DFT results

Calculations on a Li-on-Mg substitution in ordered Mg0.5Hg0.5Te (space group P3m1, no. 156) (substitution level 1/9) with r2SCAN yield a substitutional energy of 0.82 eV.

With HISS+SOC, we obtain for the (110) surface of Ta3Cr (space group P4/mmm) (4.5 Å film) a theoretical band gap of 0.00 eV.

Calculations on NiCuAl2(110) surface (space group Fm-3m, no. 225) (film 8.2 angstroms in thickness) with r2SCAN yield a nearest-neighbor distance averaged over all atoms of 2.471 Å, a height difference between the highest and lowest nuclei in the film of 6.311 Å and a shortest interatomic distance of 2.414 Å.

With r2SCAN, we obtain for a neutral As-on-Sb antisite defect (next to 4 Al) in InAl3AsSb3 (space group Pm, no. 6) (32-atom host supercell, chemical potentials taken from the elemental phases) a defect formation energy of -0.37 eV.